Computed values

According to RPBE//r2SCAN+rVV10, the etch step *ZrF5 + *O + HF(g) + H2O(g) → *ZrF5-F + *O-H + H2O(g) (HF splitting its H-F bond over ZrF5 and O, with H2O as the proton's relay) on m-ZrO₂(1̄11) fluorinated to 18.0 F per nm² (1.33 nm² cell) (remark: not checked against measurements; other bonds change too; the product is barely a minimum; the product isn't quite the equation's; the surface is metastable, as it has a lower form) has a reaction energy from the separated reactants to the adsorbed products, before desorption of 0.86 eV and a desorption energy (E_des) of the gas-phase product of -0.03 eV.